1. Pt4Bi3Sb5 (space group Pm): DFT (r2SCAN) shear modulus of elasticity 46 GPa, Young's modulus 121 GPa
2. CoLu3 (space group Pnma, no. 62): DFT (r2SCAN) (remark: the magnetic order is undecided) highest magnetic moment on any atom 0.38 μ_B, saturation magnetization 0.00 T, magnitude of the spin polarisation P at the Fermi energy 0.00 %, energy of the lowest non-ferromagnetic order relative to the ferromagnetic state -1 meV per magnetic atom
3. Ni5As4S2 (space group P-3m1, no. 164), (0001)-oriented surface, spin polarization neglected: DFT (r2SCAN) surface energy γ 0.10 J m⁻²
4. Ta4Na6O13 (space group P2_1, no. 4): hybrid DFT (HSE06) theoretical VBM–CBM gap 3.69 eV
5. Hf4AsN4Te (space group Cmmm, no. 65): DFT (r2SCAN) cell volume per atom 17.0 A^3/atom
6. Er2TeSe2 (space group Immm, no. 71): hybrid DFT (HSE06) (remark: 4f levels left out) theoretical VBM–CBM gap 2.04 eV
7. MoScBaKO6 (space group P4/nmm, no. 129), (211)-oriented surface: DFT (r2SCAN) surface energy γ 1.02 J m⁻²
8. Sm2KAsS2 (space group P-3m1, no. 164): hybrid DFT (HSE06) (remark: 4f levels left out) theoretical VBM–CBM gap 1.22 eV
9. Au8Sc6CaBaGe8 (space group P3, no. 143), (0001)-oriented surface: DFT (r2SCAN) surface energy γ 0.77 J m⁻²
10. chalcopyrite-type ZnSiP2: HSE06 with spin-orbit coupling where it matters, at 300 K hole density-of-states effective mass (HSE06) 0.51 m₀
11. Zn3BeAlAsS4 (space group C2): hybrid DFT (HSE06) theoretical VBM–CBM gap 2.83 eV
12. CoLaGe (space group P2_13, no. 198): DFT (r2SCAN) shear modulus of elasticity 21 GPa, Young's modulus 58 GPa